Q: What does r²SCAN give for SrPd4O8 in R-3m (remark: without LO-TO splitting)?
A: The highest Γ-point phonon frequency is 573 cm-1.